Calculated properties

Crystal, Symmetry, Case, Method, Remark, Result
RuAl₂(110) surface, I4/mmm, d_slab = 13.4 Å, r²SCAN, -, vacuum work function 4.45 eV
GaAl₂As₃(010) surface, Imm2, d_slab = 12.2 Å, HSE06@PBE, -, calculated electronic band gap 1.71 eV
HfZrSe4, R-3m, "(11-20) surface, 4.9 Å film", r²SCAN, -, specific surface energy -0.13 J/m^2
Hg₂ZnTe₃, Cc, -, GGA-PBEsol, -, V/N 32.1 Å³/atom
TaNbC₂(100) surface, C2/m, d_slab = 4.4 Å, r²SCAN, -, density of states N(E) averaged over approximately E_F ± 0.2 eV 0.315 states/eV per atom
Ni₂In₃(101̄0) surface, P3̄m1, d_slab = 3.8 Å, SevenNet-0 (machine-learned potential), -, specific surface energy 0.98 J/m^2
Sn₄As₃, R3̄m, "neutral native Sn interstitial, cell size N_atoms = 28", LDA, doubtful, density of states N(E) averaged over approximately E_F ± 0.4 eV 0.290 states/eV per atom
HgZnS₂, P3m1, "substitutional In impurity at the Zn site, substitution level 1/9", GGA-PBE, -, calculated maximum gap around the Fermi energy 0.236 eV; calculated energy separation between the highest filled and lowest empty states 0.000 eV